Computed values

crystal & case & theory & result \\
\hline
uncharged aqueous species [Sc(SO$_4$)(OH)(H$_2$O)$_5$] & pentagonal bipyramidal, singlet, ligand bound by 1 sulfuryl O; ligand, in any protonation state: sulfate & B3LYP-D4/C-PCM with no outer waters & O–H distance for the bond involving the most positive hydrogen atom 0.971 angstrom; zero-point energy correction 401.3 kJ mol⁻¹; Sc coordination number 7 \\
uncharged aqueous species [Ru(H$_2$PO$_4$)(OH)$_3$(H$_2$O)$_2$] & octahedral, triplet, ligand bound by 1 phosphoryl O, protonated at phosphoryl O ×2; ligand, in any protonation state: phosphate & B3LYP-D4/C-PCM with no outer waters & O–H distance for the bond involving the most positive hydrogen atom 0.973 angstrom; zero-point energy correction 343.2 kJ mol⁻¹; Ru coordination number 6 \\
[Ce(C$_4$H$_2$O$_4$)(H$_2$O)$_8$]+ in water & capped square antiprismatic, doublet, ligand bound by 1 carboxyl O; ligand, in any protonation state: maleate & B3LYP-D4/C-PCM with no outer waters & O–H distance for the bond involving the most positive hydrogen atom 0.970 angstrom; zero-point energy correction 659.6 kJ mol⁻¹; Ce coordination number 9 \\
uncharged aqueous species [Ge(C$_6$H$_4$O$_2$)(H$_2$O)] & trigonal pyramidal, singlet, ligand bound by 2 phenolic O; ligand, in any protonation state: catecholate & B3LYP-D4/C-PCM with no outer waters & O–H distance for the bond involving the most positive hydrogen atom 0.973 angstrom; zero-point energy correction 292.9 kJ mol⁻¹; Ge coordination number 3 \\
[Co(CH$_2$N$_5$)$_2$(OH)(H$_2$O)]- (solvent: water) & tetrahedral, quartet, ligand bound by 2 ring N; ligand, in any protonation state: 5-aminotetrazolate & B3LYP-D4/C-PCM with no outer waters & O–H distance for the bond involving the most positive hydrogen atom 0.972 angstrom; zero-point energy correction 375.0 kJ mol⁻¹; Co coordination number 4 \\
uncharged aqueous species [Mn(C$_6$H$_5$O$_7$)(H$_2$O)$_3$] & octahedral, quintet, ligand bound by 1 alcohol O and 2 carboxyl O, protonated at carboxyl O; ligand, in any protonation state: citrate & B3LYP-D4/C-PCM with no outer waters & O–H distance for the bond involving the most positive hydrogen atom 0.973 angstrom; zero-point energy correction 504.8 kJ mol⁻¹; Mn coordination number 6 \\
aqueous [Pb(C3H3O4)(H2O)3]⁺ & roughly square pyramidal, singlet, ligand bound by 2 carboxyl O, protonated at carboxyl O; ligand, in any protonation state: malonate & B3LYP-D4/C-PCM with no outer waters & O–H distance for the bond involving the most positive hydrogen atom 0.977 angstrom; zero-point energy correction 359.4 kJ mol⁻¹; Pb coordination number 5 \\
aqueous [TeO(C6H5O7)(OH)3]²⁻ & octahedral, singlet, ligand bound by 1 alcohol O and 1 carboxyl O, protonated at carboxyl O; ligand, in any protonation state: citrate & B3LYP-D4/C-PCM with no outer waters & O–H distance for the bond involving the most positive hydrogen atom 0.975 angstrom; zero-point energy correction 423.9 kJ mol⁻¹; Te coordination number 6 \\